Simulation summary

Compound, Case, Method, Remark, Infrared intensity per cell for polarization perpendicular to the surface [km/mol]
a-SiO2 (4.1 OH/nm²), "band of the antisymmetric deformation of CH3 bonded to C (mixed with the scissor of CH2 bonded to C and N; 5 modes per cell) at the reacting site after the step O-H* + SiMe3(NEt2) → O-SiMe2(NEt2)* + CH4, cell area 1.5 nm²", rev-vdW-DF2, "not checked against measurements; one small patch, and a learned potential made the glass; the product may have lower forms", 8.5